Compound; Symmetry; System; Functional; Result
RuPdNi2Ge4; Pm; +2.25% biaxial strain in the (100) plane, other dimensions held; GGA-PBE; "density of states N(E) averaged over approximately EF ± 0.2 eV 0.421 states/eV per atom; energy difference ΔE with respect to the unstrained lattice 12.09 meV/atom; ⟨σ∥⟩ (tension positive) 5.608 GPa"
Mn2Ni4ZnSi; R-3m; on the lattice of Mn2Ni4HgSi; GGA-PBEsol; "density of states N(E) averaged over approximately EF ± 0.2 eV 0.657 states/eV per atom; electron spin polarization in an energy window around EF -25.04 %; maximum local spin moment 3.305 μB"